Computed values

Formula  Functional  Average ε<sub>∞</sub>  experiment
B1 rubidium chloride  PBEsol  2.394  electronic permittivity = 2.19 (rock-salt, square of optical refractive index)